DFT results

compound, symmetry, system, experiment, method, remark, result
orthorhombic Cu₃Ni₃In₂Sb₂, No. 25, ε_biax = -1.2% in the (001) plane, -, DFT (PBEsol), "doubtful: the k-mesh, or the interpolation on it, may be too coarse", density of states within about 0.2 eV of the Fermi energy 0.365 states/eV per atom
Ga3Al, P4/mmm, -, -, DFT (PBEsol), -, density of states within about 0.2 eV of the Fermi energy 0.378 states/eV per atom
hexagonal WMoCo₃Ru₃, No. 187, -, -, DFT-LDA, -, density of states within about 0.2 eV of the Fermi energy 0.843 states/eV per atom
tetragonal RuNiCu, No. 107, uniaxial strain ε = +1.5% along [100], -, DFT (PBE), -, "density of states within about 0.2 eV of the Fermi energy 1.300 states/eV per atom; ⟨v_F⟩ 2.714 10⁵ m/s; energy difference ΔE with respect to the unstrained lattice 1.617 meV atom⁻¹; uniaxial stress (+ tensile, − compressive) 2.544 GPa"
cubic Co₄TiAl₃, No. 229, using the Co₄Al₃Fe cell parameters, -, PW91, -, density of states within about 0.2 eV of the Fermi energy 0.589 states/eV per atom; maximum site-projected spin moment 0.000 μB
NbN, Fm-3m, -, -, DFT (PBEsol), -, density of states within about 0.2 eV of the Fermi energy 0.495 states/eV per atom; ⟨v_F⟩ 8.250 10⁵ m/s
tetragonal BaSrPb₂O₆, No. 123, -, -, r2SCAN meta-GGA, doubtful, density of states within about 0.2 eV of the Fermi energy 0.107 states/eV per atom
tetragonal CsZn₄As₃, No. 123, using the RbZn₄As₃ cell parameters, -, DFT (PBEsol), -, density of states within about 0.2 eV of the Fermi energy 0.072 states/eV per atom
rhombohedral TiCrO₃, No. 155, ε_biax = +3% in the (0001) plane, -, DFT (PBE), doubtful, density of states within about 0.2 eV of the Fermi energy 0.292 states/eV per atom; spin polarization P close to the Fermi level -58.36 %
CaF2-type CoSi₂, -, ε_biax = -1% in the (001) plane, -, RPBE, -, density of states within about 0.2 eV of the Fermi energy 0.362 states/eV per atom; ⟨v_F⟩ 7.152 10⁵ m/s; energy difference ΔE with respect to the unstrained lattice 1.478 meV atom⁻¹; half-trace of the in-plane stress tensor (compression negative) -1.845 GPa
monoclinic NbWMoS₆, No. 8, ε_biax = +1.5% in the (010) plane, -, DFT-LDA, -, density of states within about 0.2 eV of the Fermi energy 0.317 states/eV per atom
Hf₂TiSe₆, -, "nanosheet, uniaxial strain ε_yy = -2%, y in-plane and ⊥ shortest lattice vector", -, DFT (PBE), doubtful, density of states within about 0.2 eV of the Fermi energy 0.143 states/eV per atom
rhombohedral Zr₃TiN₄, No. 166, -, -, DFT (PBEsol), -, density of states within about 0.2 eV of the Fermi energy 0.329 states/eV per atom
cubic V₃Si, -, -, -, rVV10, -, density of states within about 0.2 eV of the Fermi energy 1.568 states/eV per atom
trigonal NbMoSe₃Te, No. 156, ε_biax = +1% in the (0001) plane, -, rev-vdW-DF2, -, density of states within about 0.2 eV of the Fermi energy 0.602 states/eV per atom; energy difference ΔE with respect to the unstrained lattice 2.071 meV atom⁻¹; half-trace of the in-plane stress tensor (compression negative) 1.706 GPa
HfSnZr₂Te₈, -, nanosheet, -, r2SCAN meta-GGA, doubtful, density of states within about 0.2 eV of the Fermi energy 0.237 states/eV per atom
Al2Nb, P6/mmm, -, -, DFT (PBE), -, density of states within about 0.2 eV of the Fermi energy 0.597 states/eV per atom; ⟨v_F⟩ 4.345 10⁵ m/s
FeCrSiGe, P21, +1% biaxial strain in the (100) plane, -, r2SCAN meta-GGA, -, density of states within about 0.2 eV of the Fermi energy 0.586 states/eV per atom; spin polarization P close to the Fermi level 20.64 %; maximum site-projected spin moment 1.972 μB
Ni6MgAlC2, P4/mmm, at 10 GPa, -, r2SCAN meta-GGA, -, density of states within about 0.2 eV of the Fermi energy 0.495 states/eV per atom
hexagonal NbWSi, No. 189, -, -, DFT (PBEsol), doubtful, density of states within about 0.2 eV of the Fermi energy 0.361 states/eV per atom
trigonal CrMoN₂, No. 164, ε_biax = -1.5% in the (112̄0) plane, -, DFT (PBE), doubtful, density of states within about 0.2 eV of the Fermi energy 0.669 states/eV per atom; ⟨v_F⟩ 4.373 10⁵ m/s; energy difference ΔE with respect to the unstrained lattice 10.06 meV atom⁻¹; half-trace of the in-plane stress tensor (compression negative) -11.76 GPa
hexagonal NiCu, No. 187, -, -, r2SCAN meta-GGA, doubtful, density of states within about 0.2 eV of the Fermi energy 0.776 states/eV per atom
monoclinic Ge₉C, No. 8, ε_biax = +1.5% in the (010) plane, -, DFT (PBEsol), -, density of states within about 0.2 eV of the Fermi energy 0.066 states/eV per atom; energy difference ΔE with respect to the unstrained lattice 4.921 meV atom⁻¹; half-trace of the in-plane stress tensor (compression negative) 2.609 GPa
C15 CaAl₂, -, -, melting point 1079 °C (C15), DFT (PBEsol), -, density of states within about 0.2 eV of the Fermi energy 0.455 states/eV per atom; melting point 1418 K